compound; space group; theory; result
Pb3ZnS2Te2; P3m1; evGW0@PBEsol; calculated direct band gap 1.689 eV
Y2Hf3N4; P-3m1; PBEsol; DOS within ~0.2 eV of E_F 0.320 states/eV per atom
Co5AgCu; I4mm; PET-OMat-S (machine-learned potential); "C44 94.14 GPa; ν_VRH 0.320; longitudinal wave velocity of the polycrystalline aggregate 5.120 km/s; aggregate shear-wave velocity V_S 2.636 km/s; Debye temperature from elastic constants 383.5 K"
MnV5Cr2; I4/mmm; LDA; DOS within ~0.2 eV of E_F 1.062 states/eV per atom